Ta at the Σ7 (321)[-111] symmetric tilt grain boundary in bcc Mo, A = 0.93 nm² per solute
functional: GGA-PBEsol
remark: the same calculation in r2SCAN missed its lab check
segregation energy from a substitutional site in bulk Mo (negative if bound) (most stable site): -0.18 eV

titanium at the Mo(110)//bcc Ta(110) coincidence interphase boundary, interfacial solute density of one atom per 0.63 nm², 9:8 surface cells in coincidence at 19.5°, tantalum layer strained by 1.1% and 1.1%
functional: GGA-PBEsol
remark: not checked against measurements; an idealized interface, with no sites tried inside the Ta; an atom of the conductor has entered the other material
segregation energy from a substitutional site in bulk Mo (negative if bound) (most stable site): 0.12 eV

Ge at the Mo(001)/TiN(001) coincidence interface, A = 0.79 nm² per solute, coincidence lattice of 8:9 surface meshes, azimuthal rotation 45°, TiN strained by -0.7% and -0.7%
functional: RPBE
remark: not checked against measurements; an idealized interface, with no sites tried inside the TiN
segregation energy from a substitutional site in bulk Mo (negative if bound) (most stable site): -1.67 eV

interfacial P in the Mo(110)/Ta-TaN(0001) coincidence interface (Ta-terminated TaN, WC structure type), substitutional at the Mo site under greatest compression, 1.05 nm² per solute, 15:14 supercell matching, rotation 0.4°, in-plane strain in TaN of 1.4% and -0.7%
functional: r²SCAN
remark: not checked against measurements; an idealized interface, with no sites tried inside the TaN
segregation energy from a substitutional site in bulk Mo (negative if bound): 0.00 eV

Sn at the coincidence interface of Mo(110) with O-terminated α-quartz SiO2(0001), substituting on the most compressed Mo site, one solute atom per 1.19 nm², matched at 17:6 surface cells, rotated by 4.7°, SiO2 strained by -0.9% and -4.3%
functional: r²SCAN
remark: not checked against measurements; an idealized interface, with no sites tried inside the SiO2; the partner has distorted
segregation energy from a substitutional site in bulk Mo (negative if bound): 0.20 eV